[r²SCAN+U] Ra2FeRuO6 [No. 166]: heat of formation = -2.17 eV per atom
[r²SCAN+rVV10] DyB3O6 [No. 14]: heat of formation = -2.92 eV per atom
[HSEsol] RbZnP [No. 194]: cell volume per atom = 25.6 Å³ per atom
[r2SCAN meta-GGA] CuHgGaSe3 [C2221]: density ρ = 6.53 g/cc, formation energy ΔEcp relative to the most competing phases = 16 meV atom⁻¹, cohesive energy = 2.92 eV per atom
[r2SCAN meta-GGA] Rb3W2Br9 [No. 160]: calculated energy band gap = 1.82 eV
[r2SCAN meta-GGA] Al2SiO2N2 [No. 10]: density ρ = 2.97 g/cc, formation energy ΔEcp relative to the most competing phases = 104 meV atom⁻¹, cohesive energy = 6.08 eV per atom [lab value: Al2SiO2N2 (phase not stated): density 3.1 g/cm³]
[r²SCANh] Na2LiScO2(N3)2 [No. 12]: heat of formation = -1.10 eV per atom
[r2SCAN meta-GGA] ordered Ba0.5Sr0.5CoO3 [No. 123]: cell volume per atom = 11.5 Å³ per atom
[r2SCAN meta-GGA] ScMnSi [No. 189]: largest site-resolved magnetic moment = 3.48 μB, absolute value of the spin polarization at EF = 0.0 %
[r2SCAN meta-GGA] RhPtAg2Cd4 [No. 123]: cell volume per atom = 17.5 Å³ per atom
[r2SCAN meta-GGA] Li2CdSnS4 [No. 121]: density ρ = 3.41 g/cc, formation energy ΔEcp relative to the most competing phases = -20 meV atom⁻¹
[r²SCAN0] NaPF6 [No. 225]: net spin moment = 0.00 μB per atom